Compound	Symmetry	Case	Functional	Remark	Result
Pd8AuSn2	C2/m	(001) surface, 12.1 Å film	LDA	-	density of states within about 0.2 eV of the Fermi level 0.609 states/eV per atom
Sc2CdSnO6	R3	-	r²SCAN	-	lattice constant a 5.418 Å; lattice constant c 14.53 Å
(010) orthorhombic TlGaO₂ surface	Ima2, no. 46	film 8.0 angstroms in thickness	HSE06	-	theoretical smallest direct gap 2.809 eV
cubic Y₄RhAl	F4̄3m, no. 216	thallium-for-aluminum substitution (TlAl), 1 of 4 replaced	r²SCAN	-	substitution energy -0.05 eV
orthorhombic BaClBr	Pnma, no. 62	neutral barium-site vacancy (VBa), vs. pure elements, 24 atoms/cell	HSE06	-	formation energy 8.49 eV
Au8Sb	I4/mmm	(110) surface, 12.6 Å film	optB88-vdW	-	work function 5.36 eV
(112̄0) hexagonal Mn₄AuC₂As surface	P6̄m2, no. 187	film 5.9 angstroms in thickness	r²SCAN	-	surface energy 1.49 J/m2
monoclinic PtZn₄Ag₄	Cm, no. 8	-	PET-OMat-S (machine-learned potential)	-	elastic Debye temperature 194.7 K
CaNiSb2	P4/nmm	neutral Sb-on-Ni antisite, 32-atom cell, from the pure elements	r²SCAN	-	formation energy 1.91 eV
monoclinic Sc₄SbTe₃S	Cm, no. 8	-	LDA	doubtful: it includes the strain energy of another functional's geometry	energy of mixing from Sc4SbTe4 and Sc4SbS4 in the C2/m structure 15.26 meV/atom
(112̄0) rhombohedral Pb₄SnS₅ surface	R3̄m, no. 166	film 6.2 angstroms in thickness	PET-OMat-S (machine-learned potential)	-	surface energy 0.44 J/m2
Fe5Al8	I-43m	-	MS-B86bl	-	density of states within about 0.4 eV of the Fermi level 0.373 states/eV per atom; spin polarisation near the Fermi level -39.25 %; largest spin moment on one atom 1.996 μB
tetragonal IrPdNi₂Si₂	P4mm, no. 99	bismuth-for-silicon substitution (BiSi) (next to 1 Ir, 4 Ni and 4 Pd), 1 of 8 replaced	HSE06	doubtful: it includes the strain energy of another functional's geometry	substitution energy 2.84 eV
CsRbTe3	Cmc21	-	LDA	doubtful: it includes the strain energy of another functional's geometry	formation energy -0.71 eV/atom
trigonal Ga₂AlN₂As	P3m1, no. 156	sulfur-for-arsenic substitution (SAs) (next to 1 Al and 3 Ga), dopant: S, 25%	r²SCAN	doubtful: the cells may differ in a second way, such as a distortion that only some of them made, so their differences needn't come from the stated change	mean distance from the doped site to its 4 nearest neighbours 2.377 Å; change in volume per atom 3.032 %
orthorhombic In₂Ga₂PSb₃	Amm2, no. 38	neutral antimony on the phosphorus site (SbP), simulation box of 32 atoms	r²SCAN	-	theoretical gap between filled and empty levels 0.000 eV
monoclinic CaHfSiO₅	C2/c, no. 15	boron-for-silicon substitution (BSi), 1 of 4 replaced	r²SCAN	-	theoretical widest gap near the Fermi level 4.921 eV; theoretical gap between filled and empty levels 0.494 eV
TaMnCoAl	F-43m	-	GGA-PBEsol	-	bulk modulus 228 GPa
Y2NbIr4Si3	P-4m2	As substituting for Si (5-fold site), 1 in 12	HSE06	-	density of states within about 0.4 eV of the Fermi level 0.433 states/eV per atom
trigonal BeCdSSe	P3m1, no. 156	neutral sulfur interstitial (Sᵢ), vs. pure elements, 36 atoms/cell	PET-OMat-S (machine-learned potential)	-	formation energy -0.15 eV
(100) tetragonal SrRuIrGa₂ surface	I4̄m2, no. 119	film 10.6 angstroms in thickness	GGA-PBEsol	-	surface energy 1.57 J/m2
monoclinic Hf₂PtS₃Se₃	Cm, no. 8	2D sheet, N = 2 layers	HSE06+D3	-	mean distance to the nearest neighbour 2.499 Å; height between the outermost atoms 9.503 Å; mean spacing of the layers 6.133 Å
monoclinic Ga₂PSb	C2/m, no. 12	-	r²SCAN	doubtful: the k-mesh, or the interpolation on it, may be too coarse	lattice constant a 6.400 Å; lattice constant b 3.730 Å
(112̄0) trigonal LiTiTe₂ surface	P3̄m1, no. 164	film 9.7 angstroms in thickness	r²SCAN	-	mean distance to the nearest neighbour 2.728 Å; distance between the film's outermost nuclei 8.528 Å; shortest distance between two atoms 2.623 Å